{"compound": "Co4 Pt3", "space_group": "I4/mmm, no. 139", "system": "(100) surface, 6.6 Å film", "method": "DFT-PBEsol", "calculated band gap [eV]": 0.00}
{"compound": "ScPd2Sn", "space_group": "P63/mmc", "system": "(10-10) surface, 11.6 Å film", "method": "DFT-r2SCAN", "mean nearest-neighbour distance [Å]": 2.663, "film thickness (nucleus to nucleus) [Å]": 10.09, "shortest interatomic contact [Å]": 2.599}
{"compound": "Au3 Cu2 In3 Pd1", "space_group": "P-62m, no. 189", "system": "neutral missing Cu atom (v_Cu), 27-atom cell", "method": "r²SCAN+SOC", "electronic DOS in a window of about ±0.4 eV centered on the Fermi energy [states/eV per atom]": 0.347}
{"compound": "Al5 Ba2 Sn1 Sr3", "space_group": "P-6m2, no. 187", "method": "DFT-PBEsol", "electronic DOS in a window of about ±0.4 eV centered on the Fermi energy [states/eV per atom]": 0.421}